DFT results

According to DFT-r2SCAN, LuGa₃ (space group Pm3̄m, cubic) (remark: not checked against measurements) has a Fermi surface area summed over both spins of 33.6 Å⁻², a mean Fermi velocity of 10.5 ×10⁵ m/s and a density of states at the Fermi level of 0.415 states/(eV atom).

At the scalar-relativistic r²SCAN level, an isolated pair of neutral Na and Zr atoms (lowest electronic state found, positive if the Zr end is positive) shows a dipole moment (1.1 Å apart) of 0.88 D, a dipole moment (1.2 Å apart) of 0.41 D, a dipole moment (1.3 Å apart) of 0.49 D, a dipole moment (1.4 Å apart) of -0.18 D, a dipole moment (1.5 Å apart) of -0.17 D and a dipole moment (1.6 Å apart) of -0.22 D.

According to r²SCAN+rVV10, wurtzite ZnO with Mg on 4.17% of the cation sites (stress-free, one quasi-random Zn46Mg2O48 cell, single domain) (remark: this method missed its lab check) has a piezoelectric constant d33 of 12.8 pm/V, a piezoelectric constant d31 of -6.3 pm/V, a piezoelectric constant d15 of -14.1 pm/V and a piezoelectric constant d33,f of a clamped film (along c) of 6.07 pm/V.

According to r²SCAN+rVV10, zinc blende GaN with Ca on 25% of the cation sites and Ti on 25% of the cation sites (stress-free, one quasi-random Ga24Ca12Ti12N48 cell) (remark: not checked against measurements) has a lattice constant a of 4.697 Å.

According to r²SCAN+rVV10, single Cd atom on free-standing graphene with a C monovacancy (remark: this method missed its lab check) has a binding energy (at its deepest site, against the free atom, positive if bound) of 0.56 eV, an energy relative to the free atom (at the transition state for passing through) of 3.54 eV, an energy relative to bulk Cd (at its deepest site) of 0.76 eV, an energy relative to bulk Cd (at the transition state for passing through) of 4.87 eV, an energy relative to an adatom on the pristine sheet (at its deepest site) of -0.39 eV and an energy relative to an adatom on the pristine sheet (at the transition state for passing through) of 3.72 eV.

According to DFT-PBEsol, BaGaGe (space group P6₃/mmc, hexagonal) (cell and coordinates from the r²SCAN meta-GGA) has a product ρλ of resistivity and mean free path (constant mean free path, along a) of 20.4 ×10⁻¹⁶ Ω m², a product ρλ of resistivity and mean free path (constant mean free path, along c) of 27.9 ×10⁻¹⁶ Ω m² and a product ρλ of resistivity and mean free path (constant mean free path, from the conductivity's mean over directions) of 22.4 ×10⁻¹⁶ Ω m².

At the DFT-r2SCAN level, the point defect C_O in monoclinic hafnium oxide (O site with 3 Hf ligands, mean bond length 2.08 Å, net spin moment 0 μB when the charge is +6 and 1 μB when it is +5) (remark: it has rearranged away from the named sites; one charge is never the lowest (negative U); an unsure charge correction; the host also self-traps holes; such barriers missed their lab check, and real ones can be far lower) shows a classical capture barrier from the configuration-coordinate curves (hole capture at charge +5) of 0.00 eV and a Marcus capture barrier (hole capture at charge +5) of 0.00 eV.

At the rev-vdW-DF2 level, an antiparallel bilayer of SnSe2 sliding from AbC AcB to AbC BaC stacking (under a vertical pressure of 1 GPa, sites lettered from the bottom, anions in capitals) (remark: not checked against measurements) shows a lattice constant (fixed at the lone layer's) of 3.838 Å, a change in the electrostatic potential step (vacuum above minus below) of -78.2 mV, a switchable 2D polarization (half the magnitude of the change in the vertical dipole per area) of 0.346 pC/m, a 2D elastic constant C11 of one layer of 62.0 N/m and a 2D elastic constant C12 of one layer of 14.7 N/m.